LuFeNO [P4/mmm], (110) surface plane, 9.2 Å film by PET-OMat-S (machine-learned potential) -> surface energy σ 0.81 J m⁻²
Zr2TiAu [P4/mmm], (110) surface, 8.8 Å film by BEEF-vdW (remark: doubtful: it includes the strain energy of another functional's geometry) -> surface energy σ 1.64 J m⁻²